DFT results

1. Fd-3m Si(110) on Pnma LaFeO3(100): r²SCAN+rVV10 work of separation 2.00 J/m², shortest distance across 1.70 Å, interface dipole 1.30 eV
2. Fd-3m ZrW2(100) on Fm-3m ErSb(100): r²SCAN+rVV10 work of separation 2.36 J/m², shortest distance across 2.68 Å, contact potential 0.0302 eV
3. film of rhombohedral KSmS2(10-14) on trigonal silica(10-10): r²SCAN+rVV10 shortest distance across 2.12 Å, interface dipole -1.94 eV
4. 1L WSSe (S side down) supported on zirconium(10-10): r²SCAN+rVV10 with HSE06 band edges (remark: the sheet didn't stay whole; this method failed a lab check: a barrier's change between two contacts, against spectra) electron barrier 0.742 eV, hole barrier 1.19 eV
5. cubic lead sulfide (100)/tetragonal lead fluorobromide (001) heterojunction, coincidence cell 2: r²SCAN+rVV10 with HSE06 band edges valence offset (film less substrate) 3.31 eV, conduction offset (film less substrate) 0.494 eV
6. rhombohedral gallium oxide (0001)/tetragonal tellurium dioxide (101) heterojunction: r²SCAN+rVV10 with HSE06 band edges valence offset (film less substrate) 0.179 eV, conduction offset (film less substrate) 0.688 eV
7. film of hexagonal Yb3Si5(10-10) on cubic iron monosilicide (100): r²SCAN+rVV10 (remark: this method failed a lab check: work of separation) work of separation 2.94 J/m²
8. Fm-3m TiN(100) on F-43m LiZnN(100): r²SCAN+rVV10 (remark: this method failed a lab check: work of separation) work of separation 1.86 J/m²
9. diniobium carbide (01−11) covered by nickel monoaluminide (110): r²SCAN+rVV10 work of separation 3.30 J/m², work of adhesion (at most twice the metal's surface energy) 3.30 J/m², contact angle 49.5 degrees, spacing 2.05 Å
10. hexagonal Nb2AlC(0001) deposited on triclinic In4Sn3O12(001): r²SCAN+rVV10 with HSE06 band edges (remark: this method failed a lab check: a barrier's change between two metals on one substrate) electron barrier -0.682 eV, hole barrier 3.46 eV
11. cubic potassium hydride (110)/cubic barium stannate (110) heterojunction, coincidence cell 4: r²SCAN+rVV10 with HSE06 band edges valence offset (film less substrate) 2.21 eV, conduction offset (film less substrate) 4.14 eV
12. film of tetragonal platinum manganese (101) on rhombohedral La4Ti3O12(0001): r²SCAN+rVV10 shortest distance across 2.14 Å
13. film of tetragonal Ba2HfS4(110) on tetragonal copper indium sulfide (101): r²SCAN+rVV10 work of separation 0.770 J/m², shortest distance across 2.48 Å, interface dipole -0.368 eV
14. film of orthorhombic strontium zirconate (010) on cubic indium phosphide (100), coincidence cell 2: r²SCAN+rVV10 work of separation 1.25 J/m², shortest distance across 2.11 Å, interface dipole -0.480 eV
15. film of cubic YZn(100) on cubic lead(100), coincidence cell 4: r²SCAN+rVV10 work of separation 2.28 J/m², shortest distance across 3.29 Å, contact potential -0.726 eV
16. zinc oxide/Mg0.0625Cd0.1875Zn0.75O heterostructure (substrate: ZnO(10−10)): HSE06 with spin–orbit coupling electron barrier from the first layer into the second -0.302 eV, calculated first layer's gap 2.47 eV, calculated second layer's gap 2.18 eV